Simulation summary

crystal & case & functional & remark & result \\
\hline
bare TiN(100) surface & (cyclopentadienyl)indium adsorbed on a full inhibitor layer of butanethiol (bound by BuSH → C4H9S* + ½ H2; 5.6 per nm²), 1.78 nm² supercell, gas pressure 10 Pa & transition-state theory on rev-vdW-DF2//r2SCAN+rVV10 & not checked against measurements; the reference layer relaxed to a lower form; with estimated vibrations & log10 θ$_{mol}$,eq (fractional, non-reactive) at 250 °C -10.7 \\
clean (0001) facet of Ru & bis(cyclopentadienyl)dimethylhafnium adsorbed on a full inhibitor layer of (dimethylamino)trimethylsilane (bound by SiMe3(NMe2) → SiC5H14N* + ½ H2; 1.9 per nm²), 1.57 nm² supercell, gas pressure 10 Pa & transition-state theory on rev-vdW-DF2//r2SCAN+rVV10 & not checked against measurements; with estimated vibrations & log10 θ$_{mol}$,eq (fractional, non-reactive) at 250 °C -9.6 \\
dehydrated surface of amorphous SiO$_2$ bearing strained, exposed Si centers and 1.4 free OH groups per square nanometer & bis(ethylbenzene)molybdenum adsorbed, 1.45 nm² supercell, gas pressure 10 Pa & transition-state theory on rev-vdW-DF2//r2SCAN+rVV10 & not checked against measurements; one patch of a glass that a learned potential made; the slab has a lower form & log10 θ$_{mol}$,eq (fractional, non-reactive) at 250 °C -7.2 \\
bare Cu(100) & MoCl5 adsorbed on a full inhibitor layer of (dimethylamino)trimethylsilane (bound by SiMe3(NMe2) → SiC5H14N* + ½ H2; 2.0 per nm²), less one molecule per cell,, 1.01 nm² cell, gas at 10 Pa & transition-state theory on r2SCAN+rVV10 & not checked against measurements; with estimated vibrations & log10 θ$_{mol}$,eq (fractional, non-reactive) at 400 °C 0.0 \\
clean (110) facet of W & tetrakis(dimethylamido)molybdenum adsorbed on a full inhibitor layer of aniline (bound by aniline → C6H6N* + ½ H2; 2.7 per nm²), less one molecule per cell,, 1.48 nm² supercell, gas pressure 10 Pa & transition-state theory on r2SCAN+rVV10 & not checked against measurements; its electronic state is in doubt; with estimated vibrations & log10 θ$_{mol}$,eq (fractional, non-reactive) at 250 °C -6.5 \\
amorphous Si$_3$N$_4$ with 4.3 × 10¹⁴ F/cm² and 4.3 × 10¹⁴ NH/cm² & tetrakis(tert-butoxo)hafnium adsorbed, 1.16 nm² supercell, gas pressure 10 Pa & transition-state theory on r2SCAN+rVV10 & not checked against measurements; crowded by its periodic images; one patch of a glass that a learned potential made; the slab has a lower form & log10 θ$_{mol}$,eq (fractional, non-reactive) at 250 °C -5.5 \\
Si0.5Ge0.5(100), with OH on each dimer's Si and H on its Ge, on alternate sides of the row & MoO2Cl2 adsorbed on a full inhibitor layer of (dimethylamino)trimethylsilane (bound by SiMe3(NMe2) + H* → SiC3H9* + C2H7N; 3.3 per nm²), 1.22 nm² cell, gas at 10 Pa & transition-state theory on r2SCAN+rVV10 & not checked against measurements; one random arrangement of the alloy; with estimated vibrations & log10 θ$_{mol}$,eq (fractional, non-reactive) at 400 °C -10.2 \\
a-HfO$_2$ (6.7 OH/nm²) & H2O adsorbed on a full inhibitor layer of 1-octanethiol (bound by OctSH + OH* → C8H17S* + H2O; 4.2 per nm²), 1.19 nm² supercell, gas pressure 10 Pa & transition-state theory on r2SCAN+rVV10 & this method missed its lab check on layers' densities and losses; one patch of a glass that a learned potential made & log10 θ$_{mol}$,eq (fractional, non-reactive) at 250 °C -1.9 \\